* clean GaAs(111)A-2×2, reaction CBr4(g) → CBr3* + Br* (dissociative adsorption; CBr3 goes to the As atom and Br to the Ga atom) at two bonded surface atoms (bare Ga and bare As), 1.66 nm² cell: transition-state theory on RPBE//r2SCAN+rVV10 (remark: r2SCAN+rVV10 missed its lab check on barriers) log10 of the rate in s⁻¹ per unoccupied site for gas-phase reactant at 1 Torr crossing the barrier at 400 °C -2.3, log10 of the rate in s⁻¹ per unoccupied site for gas-phase reactant at 1 Torr crossing the barrier at 550 °C -1.5, log10 of the rate in s⁻¹ per unoccupied site for gas-phase reactant at 1 Torr crossing the barrier at 700 °C -0.9
* CH3N(C)CH2C on the Al/Co-terminated (110) surface of CoAl: optB88-vdW//rev-vdW-DF2 (remark: the same calculation in rev-vdW-DF2 missed its lab check) reaction energy to form it from the gases CH4, NH3 and H2 3.94 eV
* amorphous TiO2 surface with an OH density of 4.1 nm⁻², tetrakis(dimethylamido)titanium adsorbed on a full inhibitor layer of bis(dimethylamino)dimethylsilane (bound by SiMe2(NMe2)2 + H* → SiC4H12N* + C2H7N; 2.0 per nm²), less one molecule per cell,, surface cell area 1.46 nm², p = 10 Pa: transition-state theory on optB88-vdW//r2SCAN+rVV10 (remark: not checked against measurements; one patch of a glass that a learned potential made; with estimated vibrations) log10 of the equilibrium fractional coverage by the intact molecule at 250 °C, ignoring reactions -5.4
* Mo3Al (Pm-3n), C_{i} defect: r2SCAN + defect scattering theory (remark: not checked against measurements) dρ_0/dc (c → 0) 21.3 μΩ cm per at.%
* Σ19 (331)[1-10] symmetric tilt grain boundary in rock-salt MgO: RPA (remark: not checked against measurements; a coarse k-mesh) grain boundary formation energy 2.346 J/m^2
* 3C-SiC, Ti_{i} defect: HSE06 (remark: a lower state may be missing; this method missed its lab check) highest thermodynamically stable charge state 4 e, q_min (lowest stable charge state) 0.00 e
* [AgI3]²⁻ dianion in the aqueous phase, trigonal planar, singlet: ωB97M-V/SMD//B3LYP-D4 with no outer waters highest occupied orbital eigenvalue εH -7.831 eV, LUMO energy level (E_LUMO, potentially a diffuse state) 0.737 eV, implicit-solvent free energy of solvation -634.8 kJ mol⁻¹, dipole moment about the center of mass 0.04 D
* interfacial B in the Rh(111)/N-TiN(111) coincidence interface (N-terminated TiN), one solute per 1.00 nm² of interface, lattice-matched at 16:13 surface cells with a 13.9° twist, mismatch strain of -0.4% and -0.4% taken up by TiN: RPBE (remark: not checked against measurements; an idealized interface, with no sites tried inside the TiN) impurity segregation energy at the preferred site with respect to an interstitial position in bulk Rh (negative = exothermic) -0.17 eV
* amorphous InGaZnO4 of low density (4.75 g/cm³), O atom (bonded to 1 In, 1 Ga and 1 Zn at 1.85 to 2.08 Å), defect-free, quenched sample 4: r2SCAN (remark: such values missed their lab check; a learned potential made the glass) ¹⁷O NMR quadrupolar coupling parameter C_Q 5.32 MHz, asymmetry parameter η of the electric field gradient tensor 0.31
* aqueous cleavage of the Si-O bond of SiF3-OSi(CH3)3 (a cluster model of a silylated oxide or low-k film) by F⁻, microsolvated by 3 extra waters, 1 mol/L etchant, associative route: ωB97M-V/SMD//B3LYP-D4 (remark: this method missed its lab check) overall free-energy barrier ΔG‡ (25 °C, largest climb from the reactants or any earlier minimum) 47.4 kJ mol⁻¹, log10(k_Eyring/s⁻¹) per bond at 25 °C with 1 mol/L etchant 4.5
* perovskite SrZrO3, stress-free, space group Pnma, pseudocubic axes a ≤ b ≤ c, single domain at 0 K and fixed strain: LDA lowest principal value of the static dielectric constant κ 30.3, intermediate principal static dielectric constant 32.8, largest principal zero-frequency dielectric constant 35.4
* silver in place of an ruthenium atom in amorphous Ru37Ta37N26, avg. over sites: RPBE on r2SCAN geometries (remark: not checked against measurements; a learned potential made the glass; only 1 site gave a value; sites were chosen for an easy hop of the host's atom) defect-pair binding energy with a neighbouring V_Ru (positive: attractive, negative: repulsive) -0.06 eV
* ZrB2(0001)/w-AlN(0001)/ZrB2(0001) junction in short circuit with Zr termination of both electrodes, 8 cation planes thick, AlB2-type ZrB2 strained to fit the film, abrupt single-domain model, at the interface that the polarization points toward: r2SCAN+rVV10 (remark: not checked against measurements) number of contacts per unit area between film Al and electrode Zr atoms 36.0 per nm², minimum d(Al–Zr) across the interface (film Al, electrode Zr) 3.04 Å, ⟨d⟩ of Al(film)–Zr(electrode) contacts 3.05 Å
* gaseous TaCl3(OSiMe3), name: trichloro(trimethylsiloxo)tantalum: ωB97M-V//ωB97X-D3(BJ) (remark: not checked against measurements; spin-contaminated) adiabatic electron affinity (AEA) 1.71 eV
* cyclo[C(CH2CH3)CH2CH2CH2CH](ads) on Ru(0001): detailed balance with unit sticking on r2SCAN+rVV10//rev-vdW-DF2 (remark: the same calculation in rev-vdW-DF2 missed its lab check on binding energies) log10 k_des(200 °C) in s⁻¹ -3.1, log10 k_des(300 °C) in s⁻¹ 0.6, log10 k_des(400 °C) in s⁻¹ 3.2
* baddeleyite-type HfO2, F_{i} defect: DD-RSH-CAM nearest-neighbour F–Hf distance, charge state -1 2.11 Å